{"compound": "amorphous SiO2 with 4.1 F per nm²", "system": "ligand transfer F* + SiCl2(CH3)2 → Cl* + SiFCl(CH3)2, which hands Cl to a top Si atom (originally bonded to 3 O and 1 F), 1.45 nm² cell", "method": "transition-state theory on rev-vdW-DF2//r²SCAN+rVV10", "remark": "r2SCAN+rVV10 missed its lab check on barriers; one patch of a glass that a learned potential made", "log10 of the reaction rate per free site (s⁻¹) from the gas at 1 Torr and 150 °C": -16.5, "log10 of the reaction rate per free site (s⁻¹) from the gas at 1 Torr and 250 °C": -13.3, "log10 of the reaction rate per free site (s⁻¹) from the gas at 1 Torr and 350 °C": -11.1, "log10 of the rate constant (s⁻¹) from the adsorbed state at 150 °C": -9.6, "log10 of the rate constant (s⁻¹) from the adsorbed state at 250 °C": -5.5, "log10 of the rate constant (s⁻¹) from the adsorbed state at 350 °C": -2.8}
{"compound": "Ge(111) with one Cl on each top Ge atom", "system": "etch step H(g) → H (on its neighbour Ge), with none of the surface's bonds parted (the first reaction of H• near the Ge-Ge back bond of (*Ge)3GeCl), 1.25 nm² surface cell", "method": "transition-state theory on RPBE//r²SCAN+rVV10", "remark": "r2SCAN+rVV10 missed its lab check on barriers; a lower path may exist; another bond may react more easily; semilocal DFT tends to lower or remove radicals' barriers; the saddle may be that of another motion", "log10 of the reaction rate per free site (s⁻¹) from the gas at 1 Torr and 25 °C": -0.9, "log10 of the reaction rate per free site (s⁻¹) from the gas at 1 Torr and 250 °C": 1.8, "log10 of the reaction rate per free site (s⁻¹) from the gas at 1 Torr and 600 °C": 3.2}
{"compound": "F-covered monoclinic HfO₂(1̄11), 18.3 F atoms/nm²", "system": "ligand transfer F* + SOCl2 → Cl* + SOFCl, which hands Cl to a top Hf atom (originally bonded to 5 F and 3 O), 1.31 nm² surface cell", "method": "transition-state theory on HSE06-D3(BJ)//r²SCAN+rVV10", "remark": "r2SCAN+rVV10 missed its lab check on barriers; a higher saddle may lie on the way; other bonds change too; the barrier may be largely the molecule's release from another site; the products lie above the transition state; the starting site has a lower form; the surface is metastable, as it has a lower form", "log10 of the reaction rate per free site (s⁻¹) from the gas at 1 Torr and 150 °C": -1.9, "log10 of the reaction rate per free site (s⁻¹) from the gas at 1 Torr and 250 °C": -1.4, "log10 of the reaction rate per free site (s⁻¹) from the gas at 1 Torr and 350 °C": -1.0, "log10 of the rate constant (s⁻¹) from the adsorbed state at 150 °C": 1.5, "log10 of the rate constant (s⁻¹) from the adsorbed state at 250 °C": 3.7, "log10 of the rate constant (s⁻¹) from the adsorbed state at 350 °C": 5.3}
{"compound": "Si(111) with one H on each top Si atom", "system": "etch step (*Si)3SiH + HCl(g) → (*Si)2SiHCl + *SiH (HCl breaking the Si-Si back bond), 1.15 nm² surface cell", "method": "transition-state theory on ωB97M-V//r²SCAN+rVV10", "remark": "r2SCAN+rVV10 missed its lab check on barriers", "log10 of the reaction rate per free site (s⁻¹) from the gas at 1 Torr and 25 °C": -27.0, "log10 of the reaction rate per free site (s⁻¹) from the gas at 1 Torr and 250 °C": -14.0, "log10 of the reaction rate per free site (s⁻¹) from the gas at 1 Torr and 600 °C": -7.0, "log10 of the rate constant (s⁻¹) from the adsorbed state at 25 °C": -19.8}
{"compound": "otherwise H-covered 4H-SiC(000-1)", "system": "reaction SiH3Cl(g) → SiH3* + Cl* (dissociative adsorption) at two neighbouring top atoms (bare C and bare C), 0.98 nm² cell", "method": "transition-state theory on RPBE//r²SCAN+rVV10", "remark": "r2SCAN+rVV10 missed its lab check on barriers; a spin crossing wasn't calculated; its electronic state is in doubt", "log10 of the reaction rate per free site in s⁻¹ from the gas at 1 Torr and 1100 °C": -1.1, "log10 of the reaction rate per free site in s⁻¹ from the gas at 1 Torr and 1350 °C": -0.4, "log10 of the reaction rate per free site in s⁻¹ from the gas at 1 Torr and 1600 °C": 0.1}
{"compound": "H-covered Si(001)-2×1", "system": "reaction PH3(g) + H* → PH2* + H2(g) (exchange with a surface group; the two bonds swap partners) at a surface Ge atom next to Si, 2.36 nm² cell", "method": "transition-state theory on ωB97M-V//r²SCAN+rVV10 with a CCSD(T) cluster correction", "remark": "not checked against measurements", "log10 of the reaction rate per free site in s⁻¹ from the gas at 1 Torr and 400 °C": -14.1, "log10 of the reaction rate per free site in s⁻¹ from the gas at 1 Torr and 600 °C": -10.0, "log10 of the reaction rate per free site in s⁻¹ from the gas at 1 Torr and 800 °C": -7.5, "log10 of the reaction rate per free site in s⁻¹ from the gas at 1 Torr and 1000 °C": -5.7, "log10 of the rate constant in s⁻¹ from the adsorbed state at 400 °C": -6.4, "log10 of the rate constant in s⁻¹ from the adsorbed state at 600 °C": -2.1}
{"compound": "adsorbate-free AlN(101̄0)", "system": "etch step CH2F2(g) → CH2 (on 1 N) + 2 F (each on 1 Al) (CH2F2 breaking its C-F bond), 0.93 nm² surface cell", "method": "transition-state theory on r²SCAN+rVV10", "remark": "not checked against measurements", "log10 of the reaction rate per free site in s⁻¹ from the gas phase at 1 Torr and 250 °C": 2.3, "log10 of the reaction rate per free site in s⁻¹ from the gas phase at 1 Torr and 600 °C": 2.2, "log10 of the rate constant in s⁻¹ for reaction from the adsorbed state at 25 °C": -2.0, "log10 of the rate constant in s⁻¹ for reaction from the adsorbed state at 250 °C": 4.4, "log10 of the rate constant in s⁻¹ for reaction from the adsorbed state at 600 °C": 7.8}